DFT results

## LuSi (Cmcm, No. 63), 0.2 at.% excess Si
RPBE + dilute-defect thermodynamics results
remark: the same calculation in r2SCAN missed its lab check on diffusion in compounds; a lower path may exist
effective activation energy at 300 °C of diffusion by the Si antisite-vacancy pair, formation plus migration (along c): 1.97 eV